Calculated properties

Formula & Space group & Case & Theory & Remark & Surface formation energy [J/m2] \\
\hline
Ti$_4$CS & No. 119 & (100) face, film 4.5 angstroms in thickness & PET-OMat-S (machine-learned potential) & - & 1.06 \\
Ag-Cu-Al compound AgCu$_4$Al$_5$ & No. 8 & (010) face, film 6.1 angstroms in thickness & r²SCAN & doubtful: it includes the strain energy of another functional's geometry & 1.31 \\